DFT results

At the GGA-PBEsol level, MgCdZn2Se2S2 (Cm) shows a mean distance from the Cd site to its 4 nearest neighbours of 2.556 Å.

At the HSE level, CdN4H8Cl2 (C2/m) shows a mean distance from the Cd site to its 4 nearest neighbours of 2.395 Å.

At the HSE level, ZrCdSi₂O₇ (C2) shows a mean distance from the Cd site to its 4 nearest neighbours of 2.246 Å.

According to r²SCAN, Cd₂Hg₄SeTe₅ (Cm) has a mean distance from the Cd site to its 4 nearest neighbours of 2.811 Å.